DFT results

[DFT-r2SCAN] amorphous InGaZnO4 (cooled at 270 K/ps), O atom (bonded to 1 In and 2 Ga; 1.98 Å from the defect) at interstitial H (charge -1; as a hydroxyl; nearest metals In at 2.6 Å, In at 2.7 Å, Ga at 2.8 Å, In at 2.8 Å and In at 3.0 Å) (remark: such values missed their lab check; a learned potential made the glass; metals trap two of the electrons, and in HSE06 such forms are almost never as stable as charge +1; includes a lasting rearrangement of the glass; the sign means little, as η is near 1): ¹⁷O quadrupole coupling constant (C_Q) = 4.07 MHz, EFG tensor asymmetry = 0.98